Simulation summary

## MgIrZn2 (Cmcm)
r2SCAN results
TD-DFT reflectivity R at λ = 58.4 nm: 4.15 %
TD-DFT reflectivity R at λ = 30.4 nm: 0.50 %
TDDFT absorption depth at 58.4 nm: 15.3 nm
TDDFT absorption depth at 30.4 nm: 19.6 nm

## MgIrO4 (Cmmm)
r2SCAN results
TD-DFT reflectivity R at λ = 58.4 nm: 13.1 %
TD-DFT reflectivity R at λ = 30.4 nm: 1.2 %
TDDFT absorption depth at 58.4 nm: 6.6 nm
TDDFT absorption depth at 30.4 nm: 14.6 nm

## diopside (CaMgSi2O6)
r2SCAN results
TD-DFT reflectivity R at λ = 58.4 nm: 14.1 %
TD-DFT reflectivity R at λ = 30.4 nm: 1.59 %
TDDFT absorption depth at 58.4 nm: 6.7 nm
TDDFT absorption depth at 30.4 nm: 17.2 nm

## Li2US3 (C2/m)
r2SCAN results
TD-DFT reflectivity R at λ = 58.4 nm: 5.2 %
TD-DFT reflectivity R at λ = 30.4 nm: 0.35 %
TDDFT absorption depth at 58.4 nm: 19.6 nm
TDDFT absorption depth at 30.4 nm: 50.9 nm